Calculated properties

Calculations on Rb2CrF5 (Pnma) with r²SCAN+U yield an RMS atomic displacement (F, a axis, 298 K) of 0.135 Å, an rms displacement of F along the b axis at 298 K of 0.122 Å and a square root of the c-axis mean-square displacement (MSD) of F at 298 K of 0.133 Å.
With r2SCAN, we obtain for TiTa(PO4)3 (R3c) a square root of the c-axis mean-square displacement (MSD) of O at 298 K of 0.121 Å and a root-mean-square displacement of oxygen perpendicular to the c axis at 298 K of 0.120 Å.